crystal & symmetry & system & functional & result \\
\hline
BaAu$_{2}$Si & P6$_{3}$/mmc & - & DFT (r2SCAN) & ρ$_{calc}$ 9.402 g/cm³; mean distance to the closest neighbouring atom 2.837 Å; a 4.446 Å; lattice parameter c 11.54 Å; average distance from the Au site to its 6 nearest neighbors 2.757 Å \\
C3H7SbO2 & P-1 & - & r²SCAN+D3(BJ) & ρ$_{calc}$ 2.165 g/cm³; mean distance to the closest neighbouring atom 1.268 Å; a 5.544 Å; b lattice parameter 7.562 Å; lattice parameter c 7.654 Å; average distance from the Sb site to its 2 nearest neighbors 1.706 Å \\
ZnIrCl$_{6}$ & R$\bar{3}$ & - & DFT (r2SCAN) & ρ$_{calc}$ 4.652 g/cm³; mean distance to the closest neighbouring atom 2.351 Å; a 5.998 Å; lattice parameter c 16.16 Å; average distance from the Cl site to its 2 nearest neighbors 2.401 Å \\
In$_{3}$B$_{2}$As$_{2}$Sb$_{3}$ & Cm & - & DFT (r2SCAN) & ρ$_{calc}$ 5.837 g/cm³; mean distance to the closest neighbouring atom 2.396 Å; a 13.47 Å; b lattice parameter 4.072 Å; lattice parameter c 10.34 Å; interaxial angle β in the conventional cell 117.8 degrees \\
ordered Ba$_{0.5}$Sr$_{0.5}$SeO$_{4}$ & P$\bar{3}$m1 & - & DFT (r2SCAN) & ρ$_{calc}$ 3.783 g/cm³; mean distance to the closest neighbouring atom 1.816 Å; a 5.672 Å; lattice parameter c 8.050 Å; average distance from the Se site to its 4 nearest neighbors 1.650 Å \\
SnGe$_{2}$C$_{2}$ & Imm2 & - & DFT (r2SCAN) & ρ$_{calc}$ 5.916 g/cm³; mean distance to the closest neighbouring atom 2.121 Å; a 3.519 Å; b lattice parameter 3.527 Å; lattice parameter c 26.05 Å; average distance from the C site to its 4 nearest neighbors 2.017 Å \\
hafnium oxysulfide (HfOS) & P2$_{1}$3 & uniaxial strain ε = -1.5% along [001] & DFT (r2SCAN) & ρ$_{calc}$ 8.255 g/cm³; mean distance to the closest neighbouring atom 2.235 Å; shortest bond length from Hf to its first coordination sphere 2.068 Å; distance from hafnium to the furthest atom in its first coordination sphere 2.078 Å; average Poisson strain 0.481 % \\
SnCd$_{7}$Se$_{4}$Te$_{4}$ & Pm & - & r²SCAN+rVV10 & ρ$_{calc}$ 6.989 g/cm³; mean distance to the closest neighbouring atom 2.859 Å; a 8.345 Å; b lattice parameter 4.174 Å; lattice parameter c 12.52 Å; interaxial angle β in the conventional cell 109.4 degrees \\